First-principles data

- elemental silicon-I, defect pair of S at a substitutional site and F in an interstitial position (S_Si–F_i), total magnetic moment 0 μB for q = +1 and 1 μB for q = 0: DD-r2SCAN (remark: it has rearranged away from the named sites) donor level (0/+) above E_v 1.03 eV, donor level (0/+) below E_c 0.12 eV
- CoSi2 in Fm-3m, In on Si's site near Si on Co's site: r2SCAN + defect scattering theory (remark: not checked against measurements) residual resistivity increase per at.% of defects, dilute limit 8.31 μΩ cm per at.%
- OH-terminated α-cristobalite SiO2(101) with 4.9 single Si-OH groups per nm², band of the Si-O stretch of OH bonded to Si (2 modes per cell) at the reacting site after the step O-HfI3* + NH3 → O-HfI2(NH2)* + HI (earlier: HfI4 binds at O-H and loses I as HI), 1.6 nm² surface cell: PBEsol (remark: such values missed their lab check in r2SCAN+rVV10; another conformer than in r2SCAN+rVV10; the product may have lower forms) intensity-weighted centroid of the harmonic frequencies 959 1/cm
- reaction Al(CH3CH(CH2)CH3)3Cl* → Al(CH3CH(CH2)CH3)2Cl* + CH3CH(CH2)CH3* on Al/Cu-terminated η2-CuAl(001) (axes b < c < a): optB88-vdW//rev-vdW-DF2 (remark: this method puts whole depositions too far uphill) reaction energy with each species adsorbed separately -0.82 eV
- nickel monosilicide (NiSi) in Pnma, No. 62, Al–N complex, with Al substituting for Si and N sitting off-center in the Ni vacancy,, MnP structure, supercell of 96 lattice sites, interatomic distance 1.90 Å, site-to-site distance 2.26 Å, 1 shared host neighbour(s), N bonded to 2 Si and 1 Ni: PBEsol on rescaled r2SCAN geometries (remark: not checked against measurements; may include binding to the vacancy beside N; the interaction reaches far, so further shells and periodic images may matter) pair binding energy (positive when binding is favorable) 0.375 eV
- diamond-cubic germanium in Fd-3m, No. 227, defect pair of B at a substitutional site and N at a substitutional site (B_Ge–N_Ge), total magnetic moment 2 μB for q = -2 and 1 μB for q = -3: r2SCAN (remark: one charge is never the lowest (negative U); the spin is unsure; a lower electronic state was found; it has rearranged away from the named sites; the pair isn't bound at some charges; one charge would lose its carrier to a band; such barriers missed their lab check, and real ones can be far lower) classical electron capture barrier at charge -2 from the configuration coordinate diagram 0.03 eV
- beta-gallia in C2/m, No. 12, defect pair of Cl substituting for O and Mg substituting for Ga (Cl_O–Mg_Ga), charge 0, on the Ga site with 6 O at 1.94 to 2.07 Å and the O site with 3 Ga at 1.84 to 1.94 Å, atom: Ga with 3 O at 1.80 to 1.82 Å and 1 Cl at 2.24 Å, 2.2 Å from the defect: r2SCAN ΔSCF (remark: such values missed their lab check, which had only other elements) Ga 2p BE shift referenced to the same crystallographic site in the pristine host 0.65 eV, Ga 2p core-level shift with respect to the site-averaged pristine bulk value 0.70 eV, initial-state contribution to the Ga 2p core-level shift relative to the same site in the perfect crystal 0.79 eV, final-state contribution to the Ga 2p core-level shift relative to the same site in the perfect crystal -0.14 eV
- amorphous In-Zn oxide (In:Zn = 1:5), Zn atom (bonded to 4 O; 3.51 Å from the defect) at an O vacancy (charge +2; the missing O was bonded to 4 Zn; nearest metals Zn at 1.9 Å, Zn at 2.0 Å, Zn at 2.1 Å, Zn at 2.9 Å and Zn at 3.3 Å): r2SCAN (remark: not checked against measurements; a learned potential made the glass; without the cell's charged background, about 0.2 eV higher per unit of positive charge; with the core hole its sign may differ) initial-state ΔBE(Zn 1s) vs. the Zn mean in the defect-free film 0.33 eV, defect-induced initial-state shift in the Zn 1s binding energy of the same atom -0.18 eV
- transition state of the gas-phase abstraction Pt(acac)2 + CH3 → Pt(CH3C(O)CHC(CH2)O)(acac) + CH4, doublet path; acac: acetylacetonate: ωB97X-D3(BJ) magnitude of the imaginary vibrational frequency 1650 1/cm, Hirshfeld charge of the first reactant fragment -0.03 e, net spin population (α − β) on the first reactant moiety 0.46
- initially clean Mo(100) after adsorption of 2.5 H atoms per nm², removal of one surface atom as Mo(g), 0.79 nm² supercell: rev-vdW-DF2//r2SCAN+rVV10 (remark: not checked against measurements; an upper bound; r2SCAN+rVV10's magnetism here may be an artefact) removal energy at the easiest site found, with any ligands taken from the surface 7.28 eV
- R3m phase of InGaZnO4 with tantalum impurities occupying 4% of the indium lattice sites (4.9×10²⁰ per cm³), crystalline, Ga and Zn in distinct layers, ordered neutral dopants, lattice constants fixed at pristine r2SCAN values, SOC neglected: r2SCAN (remark: the same calculation in HSE06 missed its lab check) conductivity effective mass along c (pristine host, rigid-band model, same electron density) 0.424 m0, optical effective mass perpendicular to the c axis (undoped host, rigid bands, same electron concentration) 0.411 m0
- hafnium zirconate (HfZrO4) in Pc, No. 7, defect pair of Si substituting for Hf and Sr substituting for Hf (Si_Hf–Sr_Hf), polar orthorhombic phase, Hf and Zr in alternate (001) planes, charge -1, spin 1/2, about C1 symmetry, nucleus: O with 1 Si at 1.68 Å, 1 Zr at 2.25 Å and 1 Sr at 2.62 Å, 2.07 Å from the atom with the most spin: HSE06 (remark: this charge is never the stable one) p-orbital spin population in the atom's PAW sphere 0.298 electrons
- heavily zinc-doped 3C-SiC (F-43m, doping concentration 3.0×10²¹ cm⁻³, 6.25% C-site substitution), neutral dopants in a periodic supercell, undoped r2SCAN lattice parameters, without SOC: TASK on r2SCAN geometries (remark: not checked against measurements; the valence band edge is ill-defined) mean energy of the minority-spin Zn p level in the conduction band (above the valence band edge) 2.13 eV, bottom of the minority-spin Zn p level in the conduction band (above the valence band edge) 1.93 eV, top of the minority-spin Zn p level in the conduction band (above the valence band edge) 2.40 eV, filling of the minority-spin Zn p level in the conduction band 0.0 %, share on Zn of the minority-spin Zn p level in the conduction band 29 %
- GaAl3P4 in P-43m, No. 215, H substituting for P (H_P), ordered phase of the alloy: r2SCAN with HSE06 band edges transition level (0/2+) above E_v 1.04 eV, transition level (0/2+) below E_c 1.26 eV
- theta-aluminium oxide in C2/m, No. 12, defect pair of Ga substituting for Al and an O monovacancy (Ga_Al–V_O), charge +1, spin 1/2, on the Al site with 4 O at a mean 1.77 Å and the O site with 3 Al at a mean 1.83 Å, about Cs symmetry, nucleus: O with 3 Al at 1.76 to 1.83 Å, 3.34 Å from the atom with the most spin, mean of 2 alike: HSE06 (remark: this charge is never the stable one) ¹⁷O isotropic hyperfine coupling constant -10.7 MHz, anisotropic part b of the ¹⁷O hyperfine interaction (A∥ = a_iso + 2b) -2.45 MHz, ¹⁷O NQCC 4.30 MHz, η_EFG 0.34, N↑ − N↓ in the atom's Voronoi cell 0.021 electrons, s-projected spin magnetization within the atom's PAW sphere 0.001 electrons
- amorphous In-Zn mixed oxide with a molar In-to-Zn ratio of 2:1, O atom (bonded to 2 In and 2 Zn; 3.03 Å from the defect) at interstitial H (charge -1; as H on metal; nearest metals Zn at 1.6 Å, Zn at 2.2 Å, Zn at 2.7 Å, In at 2.8 Å and Zn at 3.0 Å): r2SCAN (remark: such values missed their lab check; a learned potential made the glass; usually not the lowest form at this charge; includes a lasting rearrangement of the glass) oxygen-17 quadrupolar coupling C_Q 3.48 MHz, quadrupolar asymmetry 0.26
- O interstitial near the amorphous HfO2/amorphous InGa3Zn2O8 interface, depth 1.1 Å in amorphous InGa3Zn2O8 measured from interface 1, bonds to 1 Hf and 1 O in the +2 charge state and to 1 Ga, 1 Hf and 1 In in the -2 state: HISS (remark: one site in one model; a metastable level in HSE06; includes a wider rearrangement of the stack; not converged with the cell's size; the same calculation in HSE06 missed its lab check) (-1/-2) charge transition level above the a-InGa3Zn2O8 VBM 1.65 eV
- NH3* → NH2* + H* on Ru(0001) with 1.3 hfac ligands per nm² preadsorbed, 1.59 nm² cell, hfac: hexafluoroacetylacetonate: harmonic transition-state theory on r2SCAN+rVV10//rev-vdW-DF2 (remark: the same calculation in rev-vdW-DF2 missed its lab check on clean surfaces' barriers; any barrier to entering the layer is left out) log10(reaction probability per collision from the gas) at 300 °C, site blocking by the layer ignored -0.9
- [Ru(SO4)2(H2O)4]²⁻(aq), octahedral, singlet, ligand bound by 2 sulfuryl O; ligand, in any protonation state: sulfate: ωB97M-V/SMD//B3LYP-D4 with no outer waters Ru IAO atomic charge 0.88 e, avg. IAO charge on a bound SO4 ligand -1.60 e, average net charge per water ligand from IAO population analysis 0.08 e, IAO partial charge of the most positively charged hydrogen atom 0.422 e
- InAlP2 in P-4m2, Pt on In's site: r2SCAN with HSE06 band edges (remark: spin-orbit coupling matters here, and is left out; less sure for a partly filled d or f shell; a charge may not be stable) double donor level (+/2+) above E_v 0.03 eV, double donor level (+/2+) below E_c 2.24 eV
- gaseous ZrCl3(OiPr), name: trichloro(isopropoxo)zirconium: binary-encounter-Bethe (BEB) theory on G0W0 levels//ωB97X-D3(BJ) (remark: not checked against measurements) total ionisation cross section σ_ion for 12 eV electrons 0.153 Å², total ionisation cross section σ_ion for 15 eV electrons 2.95 Å², total ionisation cross section σ_ion for 20 eV electrons 8.69 Å², total ionisation cross section σ_ion for 30 eV electrons 16.6 Å², total ionisation cross section σ_ion for 50 eV electrons 23.0 Å², total ionisation cross section σ_ion for 70 eV electrons 24.3 Å²
- Sc(N(CH3)2)3 adsorbed on Al/Sc-terminated Al3Sc(111) precovered with 10.3 H per nm², supercell area of 2.03 nm²: rev-vdW-DF2 (remark: this method missed its lab check on clean surfaces; the surface itself rearranges) surface binding energy of the adsorbate, E_b (negative if bound) -2.14 eV, ΔE_ads relative to the clean surface (positive = weaker adsorption) 0.62 eV
- amorphous In-Ga oxide (In:Ga = 1:1), O atom (neighbours Ga at 1.88 Å (which has 4 O), In at 2.08 Å (4 O), In at 2.13 Å (4 O); 2.35 Å from the defect) at an O vacancy (charge 0; the missing O was bonded to 3 In and 1 Ga; nearest metals In at 1.6 Å, In at 2.0 Å, Ga at 2.4 Å, In at 2.4 Å and In at 3.7 Å): r2SCAN with half a core hole (remark: such values missed their lab check; a learned potential made the glass) O K-edge onset energy relative to that of the same atom in the defect-free cell -0.34 eV, centre-of-gravity shift of the O K-edge absorption spectrum with respect to the same atom in the defect-free cell -0.36 eV
- monoclinic HfO2 in P21/c, Au on Hf's site, charge -3, Au relaxed off the site, like an interstitial beside a vacancy, no free-carrier scattering, 1e20 defects/cm³, averaged over directions: r2SCAN + T-matrix and Boltzmann transport (remark: this method missed its lab check on dopants that give free carriers; the defect's scattering is probably a little low; the host's anharmonic force constants fit less well than usual) lattice thermal conductivity at room temperature with defect scattering from force-constant changes only 8.17 W/(m K)
- tetragonal (P42/nmc) Hf0.5Zr0.5O2 with Tb on 6.25% of the cation sites and compensating vacancies on 1.56% of the O sites, stress-free, one quasi-random Hf15Zr15Tb2O63 cell: r2SCAN+rVV10 (remark: this method missed its lab check; functionals disagree widely) mean static relative permittivity at constant strain 47.2, smallest principal component of the clamped static dielectric tensor 20.9, middle eigenvalue of the static dielectric tensor at fixed strain 54.5, largest eigenvalue of the static dielectric tensor at fixed strain 66.3
- Mn at the Σ7 (321)[-111] symmetric tilt grain boundary in fcc Cu, substituting for Cu, 1.05 solute atoms per nm²: r2SCAN + Landauer transport (remark: this method missed its lab check on pure metals' clean boundaries; the functionals differ widely on the added resistance; what a magnetic solute adds depends strongly on the functional; may not be converged) solute contribution to the specific grain boundary resistance 0.005 fΩ m², ASR (area-specific resistance) 0.161 fΩ m², 1 − T̄ (T̄ = mean electron transmission probability) 15.6 %, Landauer G/A 0.9663 ×10¹⁵ S/m²
- adsorbed MoCl4 on Si-terminated Mo3Si(110) carrying 14.8 pre-adsorbed H per nm², supercell area of 1.35 nm²: optB88-vdW//rev-vdW-DF2 (remark: the same calculation in rev-vdW-DF2 missed its lab check on clean surfaces; an adsorbed state may be short-lived) surface binding energy of the adsorbate, E_b (negative if bound) -2.94 eV
- Pt2Si in I4/mmm, free-standing 1.65 nm thick (101) film, 15 atomic layers, both faces Pt-terminated and cut 0.82 Å above the next Si layer, 300 K, current along [1-1-1]: PBEsol on rescaled r2SCAN geometries (remark: not checked against measurements) ballistic conductance per width G/W at -0.2 eV relative to the Fermi level 10.8 G₀/nm, ballistic conductance per width G/W at -0.1 eV relative to the Fermi level 10.8 G₀/nm, ballistic conductance per width G/W at +0.1 eV relative to the Fermi level 10.8 G₀/nm, ballistic conductance per width G/W at +0.2 eV relative to the Fermi level 10.3 G₀/nm
- initially adsorbate-free Al(111) slab with F added at an areal density of 29.0 nm⁻², recoil ejection of F from the surface, 0.83 nm² slab at 0 K, outermost F launched along the outward normal, 2 bonds to substrate Al: r2SCAN+rVV10 on r2SCAN geometries (remark: the same calculation in r2SCAN missed its lab check on differences between elements' cohesive energies) frozen-geometry removal energy E_rem of neutral F 8.02 eV
- bare GaAs(110), N atom (in C6H18N3Ti; bonded to 2 C and Ti, and to Ga of the surface) of the adsorbed product of the step Ti(NMe2)4 → Ti(NMe2)3* + NMe2*, coverage 0.74 per nm²: HSE06 ΔSCF on r2SCAN+rVV10 geometries (remark: its lab check passed, but had no case like this; the product may have lower forms) binding energy E_b of the nitrogen 1s level with respect to the vacuum level of the surface without adsorbates (calibrated to one measured line) 403.85 eV
- vacancy-compensated Er-doped Pca2₁ HfO2, Er on 6.25% of cation sites and vacancies on 1.56% of O sites, Hf30Er2O63 SQS (one configuration), (111) film strained biaxially by 0%, collective polarization reversal with role reversal of polar and spacer layers: r2SCAN+rVV10 (remark: 4f levels left out) volume per cation site (TS) 33.34 Å³, calculated band gap (at the transition state) 4.29 eV
- short-circuited Ag(001)/wurtzite AlN(0001)/Ag(001) capacitor, idealized single-domain stack with sharp interfaces, film of 8 cation planes, its in-plane lattice imposed on cubic close-packed Ag: r2SCAN+rVV10 (remark: the same calculation in HSE06 missed its lab check; the electrode is strained by up to 7.0%; an electrode reconstructed) electron barrier height for polarization directed away from the interface 3.99 eV, electron Schottky barrier height with polarization pointing toward the interface 2.48 eV, Φ_p (P pointing away from the interface) 0.90 eV, Φ_p (P pointing toward the interface) 2.40 eV